DFT results

α-Al2O3 (R-3c), interstitial Pt, charge +1, spin 1/2, about C1 symmetry, nucleus: Pt with 5 O at 2.02 to 2.31 Å and 1 Al at 2.19 Å, part of the defect and with the most spin; hybrid DFT (HSE06) (remark: transition-metal guests' couplings missed their lab check; much of the isotropic part may be the PAW potential's error; the orbital term is left out, and may be large); smallest-magnitude principal value of the ¹⁹⁵Pt hyperfine tensor: -1903 MHz; intermediate-magnitude principal value of the ¹⁹⁵Pt hyperfine tensor: -2062 MHz; ¹⁹⁵Pt principal hyperfine coupling constant (largest in magnitude): -2889 MHz; core-polarization contribution to the isotropic ¹⁹⁵Pt hyperfine coupling: -1373 MHz
bilayer of GaSe-type In2SeTe (Se-In-In-Te from the bottom) on GaSe-type In2SeTe (Te-In-In-Se from the bottom) midway between AbbA BaaB and AbbA CbbC stacking, anion positions in capital letters, lowest atomic plane first; optB86b-vdW (remark: not checked against measurements; sensitive to the choice of valence shells); energy vs. the AbbA BaaB stacking: 17.84 meV per unit cell; interlayer separation measured between the facing planes of atoms: 3.092 angstrom
amorphous oxide of In and Ga in the atomic ratio 2:1, In atom (with a share of the trapped electrons; neighbours O at 2.16, 2.19, 2.26, 2.29 and 2.35 Å; nearest metal In at 2.75 Å; 2.08 Å from the defect) at an O vacancy (charge 0; the missing O was bonded to 4 In; nearest metals In at 1.8 Å, In at 2.1 Å, In at 2.3 Å, In at 2.7 Å and Ga at 3.7 Å); r²SCAN ΔSCF (remark: not checked against measurements; a learned potential made the glass); EB(In 3d) − ⟨EB(In 3d, defect-free film)⟩: -0.39 eV
alpha-GaN, pair made of B replacing Ga and interstitial Be, charge +1, spin 1/2, about Cs symmetry, nucleus: Ga with 4 N at 1.93 to 1.95 Å, 4.81 Å from the atom with the most spin, mean of 2 alike; PBEsol on HSE06 geometries (remark: this charge is never the stable one; the isotropic part lacks core polarization); A_iso(⁶⁹Ga): 57.5 MHz; b(⁶⁹Ga) (axial hf term, A∥ = a + 2b): 2.07 MHz
isolated fluorine adatom on an unsupported 2H-WTe2 monolayer; r²SCAN+rVV10+SOC (remark: such values missed their lab check); (+1/-1) thermodynamic transition level above the valence band edge: 0.06 eV; (+1/-1) thermodynamic transition level below the conduction band edge: 0.80 eV; ε(+1/-1) vs. vacuum: -4.53 eV
2×1-reconstructed (100) face of germanium with each row consisting of identically oriented OH–Ge–Ge–H dimers, band of the Ge-O stretch of OH bonded to Ge (4 modes per cell) at the reacting site before the step O-H* + HfCl4 → O-HfCl3* + HCl, 1.3 nm² surface cell; DFT (PBEsol); intensity-weighted average harmonic wavenumber: 642 1/cm
Se vacancy near the amorphous Al2O3/monolayer WSe2 interface, 1.6 Å into the monolayer WSe2 from interface 1, at a site bonded to 3 W, Fermi level at the VBM of monolayer WSe2, against trigonal Se; HSE06+D3(BJ) (remark: one site in one model; includes a wider rearrangement of the stack; not checked against measurements); defect formation energy E_f for q = 0: 3.72 eV; defect formation energy E_f for q = -2: 6.81 eV
Hf-segregated Mo(001)/TiN(001) coincidence interface, A = 0.79 nm² per solute, coincidence lattice of 8:9 surface meshes, azimuthal rotation 45°, TiN strained by -0.7% and -0.7%; DFT (r2SCAN) (remark: not checked against measurements; an idealized interface, with no sites tried inside the TiN); lowest segregation energy, referenced to a substitutional site in bulk Mo (negative values favour segregation): -1.22 eV